Computed values

At the r2SCAN+U level, CoO2H (space group Pmn2_1) shows a magnetic moment of 0.00 μB/atom.

According to PBE, AlCo4Si3 (space group R3) has a magnetic moment of 0.12 μB/atom.

According to rev-vdW-DF2, Cs2Mg2I5Br (space group I4/mmm) has a magnetic moment of 0.00 μB/atom.

According to r2SCAN+rVV10, Na2Sr(OH)2S·6H2O (space group Cm) has a magnetic moment of 0.00 μB/atom.

At the r2SCAN level, UPa2 (space group P6_3mc) shows a magnetic moment of 0.00 μB/atom.

According to r2SCAN, Ac3Pt4Si (space group P-6) has a magnetic moment of 0.00 μB/atom.

At the r2SCAN level, BaFeGe2O6 (space group I4/mmm) shows a magnetic moment of 0.00 μB/atom.

According to r2SCAN+rVV10, Cs3As7 (space group P21) has a magnetic moment of 0.00 μB/atom.

According to r2SCAN, Fe3P (space group I-4) has a magnetic moment of 1.74 μB/atom. Experiment gives it a saturation moment per atom of 1.38 μB.

According to HSE06+D3, AsPTe3 (space group P1) has a magnetic moment of 0.00 μB/atom.

According to r2SCAN, Li47N11Te7 (space group Cm) has a magnetic moment of 0.00 μB/atom.

According to r2SCAN, Cu2BiF7 (space group C2/c) has a magnetic moment of 0.00 μB/atom.

According to PBE, rock-salt ZrS (space group Fm-3m) has a magnetic moment of 0.00 μB/atom.

According to r2SCAN, Ta3W2Ge3C (space group P63/mcm) has a magnetic moment of 0.00 μB/atom.

According to r2SCAN, LiVO2 (space group C2/m) has a magnetic moment of 0.00 μB/atom.

According to r2SCAN+rVV10, PbCrO3 (space group R-3) has a magnetic moment of 0.40 μB/atom.

At the r2SCAN+rVV10 level, WNaCs2Cl6 (space group Fm-3m) shows a magnetic moment of 0.00 μB/atom.

According to r2SCAN, MoCoBa2O6 (space group I4/mmm) has a magnetic moment of 0.00 μB/atom.

According to r2SCAN+U, FeTlF4 (space group C2/c) has a magnetic moment of 0.00 μB/atom.

According to r2SCAN+rVV10, Ag3PSe4 (space group I-42m) has a magnetic moment of 0.00 μB/atom.

At the HSE06 level, MgF2 (space group I4_1/amd) shows a magnetic moment of 0.00 μB/atom.

At the vdW-DF3-opt2 level, ZrPCl (space group Pmmn) shows a magnetic moment of 0.00 μB/atom.

According to r2SCAN, Be2LaSi2 (space group I4/mmm) has a magnetic moment of 0.00 μB/atom.

At the HSE06 level, Na3BO3 (space group Pmmn) shows a magnetic moment of 0.00 μB/atom.